| Compound | Symmetry | Method | Valence spin splitting [meV] | Valence spin splitting coefficient α [eV Å] | Conduction split off energy [eV] | Conduction spin splitting [meV] | Conduction spin splitting coefficient α [eV Å] |
|---|---|---|---|---|---|---|---|
| Rb2TlScBr6 | R-3 | r²SCAN + SOC | 0.00 | 0.00 | 0.14 | 0.00 | 0.00 |